Formula & Symmetry & Functional & Remark & Bulk elastic modulus [GPa] \\
\hline
La3Au4Sn2 & #12 & PET-OMat-S (machine-learned potential) & - & 72 \\
SrScAgSSe2 & #63 & DFT (PBEsol) & - & 59 \\
SrLa2 & #139 & DFT (PBEsol) & - & 21 \\
Y6LuGaO & #216 & SevenNet-l3i5 (machine-learned potential) & - & 43 \\
V3CrMn & #63 & PET-OMat-S (machine-learned potential) & - & 214 \\
PtCu4Ni2 & #2 & EAM (force field) & - & 167 \\
ordered In0.2Al0.8P0.6As0.4 & #44 & PET-MAD-S 1.6 (machine-learned potential) & - & 71 \\
Sc2ZrNi4Si4 & #71 & MACE-MPA-0 (machine-learned potential) & - & 145 \\
Ta3Cu2 & #139 & PET-OMAD-S (machine-learned potential) & - & 178 \\
Cu4Rh2Al9 & #146 & PET-OMat-S (machine-learned potential) & - & 114 \\
Mn3Co7 & #123 & PET-OMat-S (machine-learned potential) & not the ground state & 131 \\
Ca2Au3InGa4 & #115 & PET-OMat-S (machine-learned potential) & - & 64 \\